First-principles data

Task: estimate the RPBE//rev-vdW-DF2 result for AlH$_{2}$–acac bond cleavage in AlH$_{2}$(acac)*, leaving AlH$_{2}$* and acac*, on Ru(0001) (acac: acetylacetonate).
Answer: barrier height from the adsorbed reactant to the transition state 2.72 eV and transition-state energy referenced to the vapour-phase reactant 0.55 eV

Q: What does rev-vdW-DF2 give for the reaction Ta(Cp)* → Ta* + (Cp)* on N-terminated ε-TaN(10-11) (remark: this method missed its lab check; the saddle has no imaginary mode on a rigid slab)?
A: The barrier height from the adsorbed reactant to the transition state is 3.01 eV.

Q: What does RPBE//rev-vdW-DF2 give for the reaction SiCl$_{3}$CH$_{3}$(a) → SiCl$_{2}$CH$_{3}$(a) + Cl(a) on IrSi(011), Si termination, b < a < c axis convention (remark: further bonds break past the saddle; the reactant is unbound in this method, so this means little)?
A: The barrier height from the adsorbed reactant to the transition state is 1.17 eV.

Task: estimate the rev-vdW-DF2 result for the reaction Al(Me-amd)(C2H5)2* → Al(Me-amd)(C2H5)* + C2H5* on Al-terminated RuAl(100) (Me-amd: N,N'-dimethylacetamidinate) (remark: this method missed its lab check).
Answer: barrier height from the adsorbed reactant to the transition state 0.71 eV and transition-state energy referenced to the vapour-phase reactant -1.21 eV

Task: estimate the r²SCAN+rVV10//rev-vdW-DF2 result for the reaction SiH3SiH2SiH2* → SiH3SiH2* + SiH2* on Si/Ti-terminated C54-TiSi2(131) (axes a < b < c) (remark: the same calculation in rev-vdW-DF2 missed its lab check; a bond is so stretched that an adsorbate may be little more than its pieces; the barrier may be too low, as DFT didn't follow the whole path).
Answer: barrier height from the adsorbed reactant to the transition state 0.81 eV

Task: estimate the rev-vdW-DF2 result for the reaction cyclo[CCCHCHCH]* → cyclo[CCCCHCH]* + H* on Al/Ir-terminated IrAl(110) (remark: this method missed its lab check).
Answer: barrier height from the adsorbed reactant to the transition state 1.61 eV

Task: estimate the r²SCAN+rVV10//rev-vdW-DF2 result for the reaction Ti(NH2)CpCl* → Ti(NH2)(Cp)* + Cl* on N/Ti-terminated TiN(100) (remark: the same calculation in rev-vdW-DF2 missed its lab check).
Answer: barrier height from the adsorbed reactant to the transition state 0.70 eV

Task: estimate the optB88-vdW//rev-vdW-DF2 result for the reaction CC(O)CHC(C)O* → CC(O)CHCO* + C* on Rh(211) (remark: the same calculation in rev-vdW-DF2 missed its lab check; a much lower path may exist).
Answer: barrier height from the adsorbed reactant to the transition state 1.46 eV